DFT results

At the TASK level, interstitial hydrogen near the interface between amorphous Al2O3 and the underlying amorphous InGaZn4O7 (depth of 1.2 Å in amorphous InGaZn4O7 from interface 1, 1 O neighbor(s) in charge state +1, 1 In neighbor(s) in charge state -1) (remark: one site in one model; one charge is only metastable; its depth differs with its charge; the same calculation in HSE06 missed its lab check) shows a transition level above valence band of amorphous InGaZn4O7 (+1/0) of 4.38 eV. At the r2SCAN meta-GGA level, an O vacancy with 2 neighboring O replaced by 2 N, near the a-HfO2/a-InGaZn4O7 interface (0.6 Å into the a-InGaZn4O7 from interface 1) (remark: one site in one model; one charge is only metastable; includes a wider rearrangement of the stack; the same calculation in HSE06 missed its lab check) shows a transition level above valence band of amorphous InGaZn4O7 (0/-2) of 2.80 eV.